Calculated properties

| crystal | symmetry | system | method | remark | result |
|---|---|---|---|---|---|
| clean wurtzite ZnO(10-10) | - | Cl atom (in Cl3Hf; bonded to Hf, and to Zn of the surface; one of 2 alike) of the adsorbed product of the step HfCl4 → HfCl3* + Cl*, coverage 0.75 per nm² | PBEsol ΔSCF on r²SCAN+rVV10 geometries | not checked against measurements; the product may have lower forms | core-level Cl 2p3/2 binding-energy shift (relative to Cl bonded to Hf in gaseous HfCl4) -1.64 eV |
| alumina | R-3c | (01-12) cleavage, corundum-type structure, cut between atomic planes 1.35 Å apart, with O outermost on both sides | DFT-r2SCAN | - | rigid separation energy (at a rigid opening of 1.05 Å) 3.495 J/m²; rigid separation energy (at a rigid opening of 1.4 Å) 4.142 J/m²; rigid separation energy (at a rigid opening of 1.9 Å) 4.627 J/m²; rigid separation energy (at a rigid opening of 2.6 Å) 4.897 J/m²; rigid separation energy (at a rigid opening of 3.6 Å) 5.001 J/m²; rigid separation energy (rigidly separated, far apart) 5.020 J/m² |
| Hf(OMe)4 adsorbed on Si(100)-(2×1), with one Cl on each dimer atom | - | coverage 0.85 per nm², intact | r²SCAN+rVV10 | not checked against measurements; counts from the monomer, though the vapour can be largely dimers; at best metastable, as a reacted form is lower in r2SCAN+rVV10 | adsorption energy (negative if bound) -0.48 eV |
| reaction 3 Pt(MeCp)(CH3)3(g) + 1/2 Si2Cl6(g) → Pt3Si(s) + 3 cyclo[C(CH2)CHCHCHCH](g) + 9/4 C2H4(g) + 9/2 CH4(g) + 3 HCl(g) | - | - | r²SCAN+rVV10//rev-vdW-DF2 | this method missed its lab check, putting depositions too far uphill | electronic reaction energy 0.19 eV; reaction free energy with each gas at 1 bar (200 °C) -6.30 eV; reaction free energy with each gas at 1 bar (300 °C) -7.50 eV; reaction free energy with each gas at 1 bar (400 °C) -8.68 eV |
| O_i at the asymmetric 31° (-5 -3 4)/(-3 2 1) GB in θ-CuAl2 | - | site ranked 46 of 88 from the most stable by a learned potential, 0.91 solute atoms per nm² | RPBE | not checked against measurements | segregation energy from its most stable site in bulk CuAl2 (negative if bound) 0.93 eV |
| HF adsorbed on 4H-SiC(0001), with one OH on each top Si atom | - | coverage 1.02 per nm², intact | ωB97M-V//r²SCAN+rVV10 | not checked against measurements; an idealized termination | adsorption energy (negative if bound) -0.43 eV |
| complexation of aqueous NbO(OH)3(H2O)2 by C4H6O6 to form Nb(C4H4O6)(OH)3(H2O) plus 2 H2O | - | ligand, in any protonation state: L-tartrate | r²SCAN-D4/SMD//B3LYP-D4 with no outer waters | not checked against measurements, and ωB97M-V/SMD's mean absolute error on binding constants is 8.1 log units | log10 of the equilibrium constant at 25 °C 8.0 |
| the aqueous equilibrium [CrO2F2(OH)]⁻ + HF ⇌ [CrO2F3]⁻ + H2O | - | - | r²SCAN-D4/SMD//B3LYP-D4 with 12 explicit outer waters | not checked against measurements, and ωB97M-V/SMD's mean absolute error on binding constants is 1.8 log units | log10 of the equilibrium constant at 25 °C -1.3 |
| the reaction SiH3SiH2* → SiH3* + SiH2* on Ru(10-15) | - | - | harmonic transition-state theory on r²SCAN+rVV10//rev-vdW-DF2 | the same calculation in rev-vdW-DF2 missed its lab check on barriers; a lower path, on which other bonds change too, may exist | log10 of the backward rate constant in s⁻¹ (300 °C, per site at unit coverages) 3.8 |
| amorphous InZnO_x (In/Zn = 1/3) | - | O atom (bonded to 2 In and 1 Zn; 3.86 Å from the defect) at interstitial H (charge -1; as a hydroxyl; nearest metals Zn at 2.4 Å, Zn at 2.4 Å, In at 2.5 Å, In at 2.6 Å and Zn at 3.4 Å) | DFT-r2SCAN | such values missed their lab check; a learned potential made the glass; it may ionize in a larger cell; metals trap two of the electrons, and in HSE06 such forms are almost never as stable as charge +1 | quadrupole coupling C_Q of ¹⁷O 2.98 MHz; field-gradient asymmetry η 0.58 |
| amorphous GaZnO_x (Ga/Zn = 1/1) | - | Ga atom (bonded to 6 O; to 5 O without the defect; 3.49 Å from the defect) at an O vacancy (charge +2; the missing O was bonded to 1 Ga and 2 Zn; nearest metals Ga at 1.8 Å, Zn at 2.1 Å, Zn at 2.2 Å, Ga at 3.2 Å and Zn at 3.5 Å) | HSE06 on r²SCAN geometries | such values missed their lab check; a learned potential made the glass | quadrupole coupling C_Q of ⁷¹Ga -18.1 MHz |
| α-cristobalite SiO2(101) with 4.9 single silanols per nm² | - | surface O atom (bonded to H and Si, and to Ga of the adsorbate; 0.1 Å above the adsorbate-free surface's top heavy atom) beside intact adsorbed Ga(NMe2)3, coverage 0.61 per nm² | PBEsol ΔSCF on r²SCAN+rVV10 geometries | its lab check passed, but had no case like this; at best metastable, as a reacted form is lower | core-level O 1s binding energy (from the vacuum level of the adsorbate-free surface, calibrated to one measured line) 539.14 eV; core-level O 1s binding-energy shift (relative to the substrate's own line) 1.20 eV |
| a-InGaZnO (In:Ga:Zn = 5:1:3) | - | Zn atom (bonded to 4 O; 3.58 Å from the defect) at an O vacancy (charge +2; the missing O was bonded to 1 In, 1 Ga and 2 Zn; nearest metals Zn at 2.0 Å, Zn at 2.3 Å, In at 2.6 Å, Ga at 2.9 Å and Ga at 3.2 Å) | LAK on r²SCAN geometries | such values missed their lab check; a learned potential made the glass; includes a lasting rearrangement of the glass | quadrupole coupling C_Q of ⁶⁷Zn 16.9 MHz |
| β-silicon nitride | - | Mg–O defect pair (Mg_Si–O_N), in its lowest form at each charge | DFT-HSE06 | the supercell may bias an open shell's anisotropy; not checked against measurements | change in formation energy at a hydrostatic volume change of -1.5% (charge +1, Fermi level at the valence band top) 201 meV; change in formation energy at a hydrostatic volume change of +1.5% (charge +1, Fermi level at the valence band top) -204 meV; change in formation energy at +2% biaxial strain in the (001) plane (charge +1, Fermi level at the valence band top) -520 meV; change in formation energy at -1% strain under uniaxial stress along [100] in the most favourable orientation (charge +1, Fermi level at the valence band top) 34 meV; change in formation energy at +1% strain under uniaxial stress along [100] in the most favourable orientation (charge +1, Fermi level at the valence band top) -127 meV |
| acetic acid adsorbed on Ge(100)-(2×1), with one H on each dimer atom | - | coverage 0.78 per nm², intact | r²SCAN+rVV10 | - | deformation energy of the surface 0.01 eV; deformation energy of the adsorbate 0.01 eV; interaction energy of the deformed adsorbate and surface -0.40 eV; nonlocal dispersion term of the adsorption energy -0.22 eV |
| gas-phase reaction CH3NHCH2CH2N(CH3)CH3 → CH3N(CH3)CH2CH2NCH2 + H2 | - | - | ωB97M(2)//PBE0-D3(BJ) | not checked against measurements | reaction enthalpy at 298 K 101.7 kJ/mol |